DFT results

ωB97M-V/C-PCM//B3LYP-D4 gives the breaking of the Ge-O bond in a cluster model of GeO, Ge(OH)-OGeOH, by HF with H₃O⁺ participation in the aqueous phase (3 further explicit waters, etchant at 1 mol/L, its parts already together, associative path) (remark: this method missed its lab check; the change with temperature is unreliable) a lg(k/s⁻¹) per bond from Eyring theory at 80 °C and c(preassociated etchant) = 1 mol/L of 8.9.

rev-vdW-DF2 gives an ordered monolayer of the carboxylic acid C12H22O2 (R-COOH → RCOO* + ½ H2, R = undec-10-enyl) on Mo(110) (clean surface) (remark: not checked against measurements; a small difference, which magnifies errors; at one density or more, a carboxylate has bent over, and binds through its carbon too) an energy change per molecule added on taking the packing density from 3.58 to 4.09 per nm² (negative if energy is released) of -2.8 eV and an energy change per molecule added on taking the packing density from 4.09 to 4.77 per nm² (negative if energy is released) of -3.1 eV.

HSE06 ΔSCF on r2SCAN+rVV10 geometries gives a surface O atom (bonded to 2 Al, and to Al of the adsorbate; level with the adsorbate-free surface's top heavy atom) beside intact adsorbed AlMe3 on bare, unpassivated amorphous Al₂O₃ (coverage 0.90 per nm²) (remark: its lab check passed, but had no case like this; one small patch, and a learned potential made the glass; at best metastable, as a reacted form is lower) an O 1s core ionization energy (relative to the vacuum level of the surface with no adsorbate, calibrated using one experimental peak) of 536.70 eV and a XPS chemical shift of O 1s from the substrate component of -0.12 eV.

r2SCAN with a full core hole predicts that an O atom (neighbours In at 2.07 Å (which has 5 O), In at 2.12 Å (5 O), In at 2.16 Å (5 O)) in indium zinc oxide (amorphous, 2 In per 1 Zn) (defect-free, quenched sample 7, 1 eV broadening, energy scale calibrated to ZnO's measured peak) (remark: such values missed their lab check; a learned potential made the glass) has an oxygen K-edge photoabsorption onset (defined by σ reaching 0.25 Mb) of 531.36 eV, an O K-edge XAS centroid (528–548 eV) of 538.02 eV, a photon energy of the 1st of 4 absorption maxima at the oxygen K edge of 533.1 eV, an O K-edge absorption peak energy (2nd of 4 peaks) of 535.6 eV, an energy of the 3rd of 4 peaks in the O K-edge XAS spectrum of 537.3 eV and an O K-edge XANES peak energy (peak 4 of 4) of 546.0 eV.

harmonic transition-state theory on r2SCAN+rVV10//rev-vdW-DF2 predicts that the reaction O2* → 2 O* on Ir(211) precovered with 1.6 (Cp) per nm² (1.82 nm² cell) (remark: the same calculation in rev-vdW-DF2 missed its lab check on clean surfaces' barriers; any barrier to entering the layer is left out) has a log10 of the reactive sticking coefficient at 300 °C, neglecting site blocking by the layer of 0.0.

r2SCAN on r2SCAN+rVV10 geometries predicts that an O atom (bonded to O and Si of the surface) of adsorbed atomic O on α-quartz SiO₂(10-10) with 7.6 vicinal silanols per nm² (coverage 0.76 per nm²) (remark: at best metastable, as a reacted form is lower; a bond of the surface opens) has a Bader atomic charge q(O) in the electronic ground state of -0.83 e.

r2SCAN meta-GGA predicts that V on Si's site at the Si core of the basal 90° Shockley partial in SiC in P63mc (4H polytype, Burgers vector 1/3⟨1-100⟩, line along ⟨11-20⟩, glide plane (0001), core structure: glide set, with the single-period reconstruction, one defect per 12.3 Å of line) (remark: this method missed its lab check in Si) has an E_b to the dislocation (q = 0, E_b > 0 attractive) of 1.03 eV, an E_b to the dislocation (q = +1, E_b > 0 attractive) of 0.84 eV and an E_b to the dislocation (q = -1, E_b > 0 attractive) of 1.04 eV.

PW6B95-D3(BJ)//ωB97X-D3(BJ) gives the protonolysis reaction Ta(CH₃)₃Cl₂(g) + CH₃OH(g) → Ta(CH₃O)(CH₃)₃Cl(g) + HCl(g) (remark: the same calculation in ωB97M-V missed its lab check on activation energies) an activation enthalpy ΔH‡ at 298 K for the singlet pathway from isolated reactants of 20.4 kJ mol⁻¹.

HSE06 hybrid DFT gives Sc_Hf–Hᵢ in hafnium zirconate in Pc (polar orthorhombic phase, Hf and Zr in alternate (001) planes, charge +1, spin 1/2, about C1 symmetry, nucleus: O with 2 Hf at 2.02 to 2.23 Å and 1 Zr at 2.17 Å, 2.57 Å from the atom with the most spin) a ¹⁷O principal hyperfine coupling constant (smallest in magnitude) of -0.06 MHz, a ¹⁷O HFC principal value A_ii (second largest in magnitude) of 0.24 MHz, a ¹⁷O principal hyperfine coupling constant (largest in magnitude) of -47.5 MHz and a core spin-polarisation contribution to A_iso(¹⁷O) of 13.4 MHz.

r2SCAN on HSE06 geometries predicts that a substitutional vanadium impurity in diamond (carbon) (charge -1, spin 1, about Td symmetry, nucleus: C with 4 C at 1.52 to 1.55 Å, 3.92 Å from the atom with the most spin, mean of 12 alike) (remark: in a test radical the isotropic part was over 25% off the all-electron value) has an isotropic HFCC for ¹³C of 0.06 MHz and an anisotropic ¹³C HFC A_aniso (A∥ = A_iso + 2A_aniso) of 0.34 MHz.

LAK on r2SCAN geometries predicts that an O atom (bonded to 4 In; 2.70 Å from the defect) at interstitial H (charge +1; as a hydroxyl; nearest metals Ga at 2.3 Å, In at 2.7 Å, In at 2.7 Å, In at 2.9 Å and In at 2.9 Å) in amorphous In-Ga-Zn oxide (In:Ga:Zn = 3:1:2) (remark: such values missed their lab check; a learned potential made the glass; includes a lasting rearrangement of the glass) has an oxygen-17 quadrupolar coupling C_Q of 4.21 MHz.

DFT (PBEsol) predicts that polar orthorhombic (Pca21) ZrO2 with Sr on 6.25% of the cation sites and compensating vacancies on 3.12% of the O sites ((001) film at 0% biaxial strain, one quasi-random Zr30Sr2O62 cell, uniform polarization reversal with oxygen crossing the cation planes, through Pbcm) (remark: the same calculation in r2SCAN+rVV10 missed its lab check; real films switch at far lower fields) has an intrinsic E_c from the steepest slope of the path (forward) of 15.6 MV/cm and an intrinsic coercive field from the maximum slope of the switching path, backward of 15.7 MV/cm.

RPBE gives interfacial Sn in the Rh(111)/N-TiN(111) coincidence interface (N-terminated TiN) (one solute atom per 1.00 nm², matched at 16:13 surface cells, rotated by 13.9°, TiN strained by -0.4% and -0.4%) (remark: the same calculation in r2SCAN missed its lab check; an idealized interface, with no sites tried inside the TiN) a change in ideal work of separation per segregant atom, Rice-Wang thermodynamic model, segregant on the TiN fracture surface (negative if embrittling) of -0.71 eV.

harmonic transition-state theory on optB88-vdW//rev-vdW-DF2 predicts that the surface reaction Si₂H₆(ads) → 2 SiH₃(ads) on Ru(0001) with 2.5 preadsorbed acetylacetonate ligands per nm² (1.59 nm² cell, acac: acetylacetonate) (remark: the same calculation in rev-vdW-DF2 missed its lab check on clean surfaces' barriers; any barrier to entering the layer is left out) has a log10 of the reactive sticking coefficient at 300 °C, neglecting site blocking by the layer of 0.0.

rev-vdW-DF2 gives Al(N(CH3)2)(dmap) adsorbed on Al/Cu-terminated η2-CuAl(001) (axes b < c < a) (dmap: 1-dimethylamino-2-propoxide) a shortest adsorbate-surface Al-Al bond length of 2.48 Å, a minimum bond length from adsorbed-species oxygen to surface aluminum of 1.93 Å, a minimum bond length from adsorbed-species nitrogen to surface aluminum of 2.09 Å, a carbon–carbon bond length in the adsorbate of 1.52 Å, an Al–O bond distance in the adsorbate of 1.86 Å and a C–O bond distance in the adsorbate of 1.45 Å.

DD-PBE0 on HSE06 geometries gives a Rh_Sn center in rutile tin(IV) oxide (charge +1, spin 1, about D2h symmetry, nucleus: O with 1 Rh at 1.95 Å and 2 Sn at 2.14 Å, 1.95 Å from the atom with the most spin, mean of 2 alike) an isotropic ¹⁷O HFCC of -4.89 MHz, a ¹⁷O anisotropic HFCC A_aniso (A∥ = A_iso + 2A_aniso) of -9.06 MHz and a Voronoi atomic spin population ρ of 0.142 electrons.

rev-vdW-DF2//r2SCAN+rVV10 predicts that the reaction Ni(THF)2* + 2 Cl* → NiCl2(THF)2(g) at the added Ni atom (originally bonded to 4 Cl) on NiCl2(10-14) with one added NiCl2 unit (1.44 nm² cell) (remark: not checked against measurements) has a desorption energy of the etching product of 1.88 eV.

HSE06 hybrid DFT gives O_N–S_N in zinc blende boron nitride (charge +1, spin 1/2, about Cs symmetry, nucleus: O with 3 B at 1.54 to 1.55 Å, part of the defect, 2.11 Å from the atom with the most spin) (remark: this charge is never the stable one) a net p-electron spin within the atom's projector augmented-wave sphere of 0.043 electrons.

DFT (PBEsol) gives wurtzite ZnS with Ca on 41.7% of the cation sites (stress-free, one quasi-random Zn28Ca20S48 cell, single domain) (remark: not checked against measurements) a clamped-film piezoelectric coefficient d33,f along c of 19.70 pm/V.

HSE06 hybrid DFT gives interstitial H near the nitrided SiO₂/4H-SiC(11-20) interface (0.2 Å into the 4H-SiC from interface 1, bonded to 1 N at charge +1, bonded to 1 Si at charge -1) (remark: one site in one model; one charge is only metastable; this method missed its lab check) a (+1/0) charge transition level above the VBM of 4H-SiC of 4.07 eV, an E_C − E(+1/0) for 4H-SiC of -0.93 eV, a thermodynamic charge-state transition energy (+1/0) measured from the valence band top of amorphous SiO₂ of 6.60 eV and a depth of the (+1/0) defect level below the conduction band edge of amorphous SiO₂ of 0.87 eV.

DFT (PBEsol) gives a 4-atom Sn cluster on clean TiSi₂(001) in the C54 structure (lowest form found, unreacted with the surface) (remark: the same calculation in r2SCAN+rVV10 missed its lab check; rests on an intact structure that is metastable against reacting with the surface; a cluster changed between flat and heaped in this method; the thin slab distorts; the surface is metastable, as it has a lower form) a binding energy of one atom to the rest of the adsorbed cluster, relative to an isolated adatom (positive if bound) of -0.01 eV.

harmonic transition-state theory on optB88-vdW//rev-vdW-DF2 predicts that the elementary step Nb(CH₃)₃Cl₂* → Nb(CH₃)₃Cl* + Cl* on NbSi₂(10-12) (Si termination) with CH₃ pre-adsorbed at 6.5 per nm² (1.53 nm² cell) (remark: the same calculation in rev-vdW-DF2 missed its lab check on clean surfaces' barriers; the surface itself rearranges; the barrier may be far too high, as the path may not begin at the reactant's lowest pose; the layer rearranges into a higher form than its reference, and a lower one may exist; may include a further rebuilding of the surface; no saddle was found on the path; may be too fast, as any rise to the separated fragments isn't counted) has a base-10 logarithm of the forward reaction rate constant in s⁻¹ at 200 °C of -12.7, a base-10 logarithm of the forward reaction rate constant in s⁻¹ at 300 °C of -8.8 and a base-10 logarithm of the forward reaction rate constant in s⁻¹ at 400 °C of -6.1.

r2SCAN meta-GGA predicts that nickel monoaluminide in Pm-3m (under a constant hydrostatic tension of 2 GPa, in shear on (110) along [001], other stresses relaxed, stress and strain counted from the hydrostatic state) has a stiffness of the softest long-wavelength acoustic mode at a shear strain of 14% of 15.7 GPa and a stiffness of the softest long-wavelength acoustic mode at a shear strain of 17.5% of 6.0 GPa.

PBEsol ΔSCF on r2SCAN+rVV10 geometries predicts that a Cl atom (bonded to N of the surface) of reacted Cl2 (split into Cl (on Al) and Cl (on N)) on clean (10-10) surface of AlN (coverage 1.08 per nm²) (remark: its lab check passed, but had no case like this; other products may be lower; less sure, as electrons probably drifted into a level that the hole pulls down) has a Cl 2p3/2 core ionization energy (relative to the vacuum level of the surface with no adsorbate, calibrated using one experimental peak) of 205.53 eV.

PBEsol on HSE06 geometries gives Ge_La–Va_O in hexagonal lanthanum sesquioxide (charge 0, spin 1/2, on the O site with 4 La at a mean 2.39 Å, about Cs symmetry, nucleus: La with 6 O at 2.32 to 2.84 Å, 3.91 Å from the atom with the most spin) (remark: this charge is never the stable one; the isotropic part lacks core polarization) a ¹³⁹La Fermi contact hyperfine coupling of 161 MHz and a ¹³⁹La dipolar hyperfine term A_dip (A∥ = A_iso + 2A_dip) of 7.83 MHz.

PBEsol ΔSCF on r2SCAN+rVV10 geometries gives a C atom (in CHF2; bonded to H and 2 F, and to O of the surface) of reacted CF2 (turned into CHF2 (with H from the slab, on Hf and O)) on amorphous HfO₂ surface with OH at an areal density of 6.7 nm⁻² (coverage 0.84 per nm²) (remark: not checked against measurements; one small patch, and a learned potential made the glass; other products may be lower) a C 1s XPS peak shift in binding energy, referenced to C with 2 bonded F neighbours in CF₂ vapour of -3.30 eV.

r2SCAN meta-GGA predicts that an O atom (neighbours Ga at 1.85 Å (which has 4 O), Ga at 1.89 Å (3 O), Ga at 1.97 Å (5 O); 2.77 Å from the defect) at an O vacancy holding one H (charge 0; as H on metal; the missing O was bonded to 3 Ga; nearest metals Ga at 1.6 Å, Ga at 2.0 Å, Ga at 2.1 Å, Zn at 3.2 Å and Zn at 3.3 Å) in amorphous Ga-Zn oxide (Ga:Zn = 1:1) (remark: a learned potential made the glass; it may ionize in a larger cell; this form is never the stable one in HSE06) has an integrated s spin density within the atom's PAW sphere of 0.008 electrons and an α minus β p-electron population in the atom's PAW sphere of 0.069 electrons.

r2SCAN+rVV10 predicts that the band of the bend of SiH bonded to three Si (2 modes per cell) at the reacting site before the step Cl* + H* → HCl(g) (at two top atoms that face each other across a trough (Ge-Cl and Ge-H)) on otherwise H-covered Si(110) (1.3 nm² cell) has an intensity-weighted mean harmonic frequency of 625 cm^-1 and a harmonic band position after H → D exchange of 467 cm^-1.

DD-PBE0 on r2SCAN geometries predicts that an extra Co atom in amorphous Zr2Al2O7 (Fermi level at mid-gap) (remark: not checked against measurements; a learned potential made the glass) has a most stable charge state of 2 e.

HSE06 on r2SCAN geometries gives an O atom (bonded to 2 In and 2 Zn at 2.00 to 2.26 Å) in indium zinc oxide (amorphous, 1 In per 5 Zn) (defect-free, quenched sample 4) (remark: such values missed their lab check; a learned potential made the glass) an oxygen-17 quadrupolar coupling C_Q of -2.79 MHz.

HSE06 ΔSCF on r2SCAN geometries gives P on Ge's site next to Sb on Si's site in zinc-blende SiGe in F-43m (an ordered alloy, charge 0, atom: Ge with 3 Si at 2.37 to 2.39 Å and 1 Sb at 2.62 Å, 2.6 Å from the defect) (remark: such values missed their lab check; one k-point can split like atoms by about 0.3 eV) a binding-energy shift of the Ge 2p photoemission peak from its position in the defect-free material of 0.00 eV.

HISS gives an O vacancy near the interface of HfO2 on In-terminated InP(001) (2.1 Å into the amorphous HfO2 from interface 1, the upper cation-terminated (001) face of InP against HfO2, at a site bonded to 3 Hf) (remark: one site in one model; includes a wider rearrangement of the stack; the carrier is trapped on other atoms nearby; not converged with the cell's size; a lower structure may be missing; the same calculation in HSE06 missed its lab check) a spacing of the (q/q−1) and (q+1/q) charge transition levels, U_eff = ε(q/q−1) − ε(q+1/q), at q = +1 of -3.98 eV.